Calculated properties

formula, case, theory, remark, length of the hop over the barrier [Å], largest net move of an atom of the glass in the hop over the barrier [Å], barrier of that single hop from its shallower side (at coarser settings) [eV], barrier of that single hop from its deeper side (at coarser settings) [eV]
B- and P-doped silica glass with B:P:Si = 3:2:14 (simulated as Si₂₈B₆P₄O₇₅), "one Kr atom, bottleneck of one cell, ring = 5 Si + 2 P + 7 O, d(bottleneck center–nearest atom) = 0.89 Å in the unperturbed host, guest–host d_min = 2.79 Å for Kr···O", r²SCAN+rVV10, the glass is a bond-switching model; bonds of the glass change; counted from a lower form of the glass, 6.3, 0.4, 1.07, 1.30